PBEsol run on trigonal Cd3BeS3Te (No. 156) finished: lowest zone-center optical phonon frequency (negative if imaginary) = 20.31 cm⁻¹
PET-MAD-S 1.6 (machine-learned potential) run on trigonal CdZn3S3Te (No. 156), -1.5% [1-100] uniaxial strain finished: lowest zone-center optical phonon frequency (negative if imaginary) = 40.16 cm⁻¹